First-principles data

r²SCAN gives NiIrSe₆ (P1̄) a me* (8° from [100]) of 1.5 m_0, an electron m* at 19° relative to the a–b plane normal of 1.8 m_0 and an effective electron mass along a direction 18° from [010] of 4.6 m_0. r2SCAN+rVV10 predicts that Cs3RbMo2S8 (P-3m1) has an electron eff. mass (ab plane) of 1.6 m_0 and an electron effective mass me* along the c direction of 2.8 m_0. r²SCAN predicts that BaPm₂PdO₅ (P4/mbm) has an electron eff. mass (ab plane) of 3.6 m_0 and an electron effective mass me* along the c direction of 3.0 m_0. r2SCAN+rVV10 gives AgAlSnTe₄ (I4̄) an electron eff. mass (ab plane) of 0.48 m_0 and an electron effective mass me* along the c direction of 0.30 m_0. r²SCAN gives AuOF (R3̄) an electron eff. mass (ab plane) of 2.3 m_0 and an electron effective mass me* along the c direction of 1.7 m_0. r²SCAN predicts that NaLiBeF4 (Pnma) has a b-axis electron effective mass of 0.69 m_0, an electron effective mass me* along the a direction of 0.69 m_0 and an electron effective mass me* along the c direction of 0.71 m_0. r²SCAN predicts that Tm₆WO₁₂ (R3̄) has an electron eff. mass (ab plane) of 11 m_0 and an electron effective mass me* along the c direction of 4.0 m_0. r²SCAN predicts that NaSc(BH₄)₄ (Cmcm) has an electron effective mass me* along the a direction of 1.7 m_0, a b-axis electron effective mass of 2.1 m_0 and an electron effective mass me* along the c direction of 2.4 m_0. r2SCAN+rVV10 gives C₁₁H₇Cl₃N₂O (P1̄) a me* at 23° from [101] of 2.9 m_0, a me* at 22° from [101̄] of 5.8 m_0 and a conduction-band effective mass 7° off the ac-plane normal of 21 m_0. r2SCAN+U gives K₂Mo(BO₃)₂ (P1̄) a me* (2° from [100]) of 1.4 m_0 and a conduction-band effective mass 14° off the ac-plane normal of 8.5 m_0. r2SCAN+U gives CuFe2O4 (P4122) an electron eff. mass (ab plane) of 1.0 m_0 and an electron effective mass me* along the c direction of 2.0 m_0. r2SCAN+rVV10 predicts that RaAg₂SnSe₄ (I222) has an electron effective mass me* along the a direction of 0.19 m_0, a b-axis electron effective mass of 0.29 m_0 and an electron effective mass me* along the c direction of 0.41 m_0. r2SCAN+rVV10 gives Na₂Pb₃PaSe₆ (C2/m) a me* at 6° from [101̄] of 1.2 m_0, a me* at 6° from [101] of 3.8 m_0 and a b-axis electron effective mass of 12 m_0. r²SCAN predicts that CsGa₂P₅O₁₆ (Pc) has a b-axis electron effective mass of 0.48 m_0, a me* (6° from [100]) of 0.53 m_0 and an electron m* at 6° relative to the a–b plane normal of 0.57 m_0. r2SCAN+rVV10 predicts that Cd₂TcBr₈ (C2/m) has an electron effective mass me* along the a direction of 9.3 m_0 and a b-axis electron effective mass of 16 m_0. r²SCAN gives KLiInF₅ (C2/c) an electron effective mass in a direction tilted 3 degrees from the c axis of 0.63 m_0, an electron effective mass m* along a direction tilted 3° from the reciprocal axis a* of 0.74 m_0 and a b-axis electron effective mass of 0.75 m_0.